DFT results

With r²SCAN, we obtain for orthorhombic Zr3Se4 [Cmmm] an enthalpy of formation of -1.49 eV per atom. Calculations on AgBr2Cl [Cm] with r²SCAN yield an enthalpy of formation of -0.30 eV per atom. Calculations on rhombohedral ZnSnF6 [R-3] with r²SCAN yield an enthalpy of formation of -2.69 eV per atom. With r2SCAN+rVV10, we obtain for chalcopyrite AgInS2 [I-42d] an enthalpy of formation of -0.55 eV per atom. With r²SCAN, we obtain for CeY4S7 [Cm] an enthalpy of formation of -2.42 eV per atom. Calculations on trigonal BaMg2P2 [P-3m1] with r²SCAN yield an enthalpy of formation of -1.13 eV per atom. Calculations on monoclinic Cs2PaF7 [C2/c] with r²SCAN yield an enthalpy of formation of -3.77 eV per atom. Calculations on orthorhombic Ca4N2S [Pnma] with r2SCAN+rVV10 yield an enthalpy of formation of -1.47 eV per atom.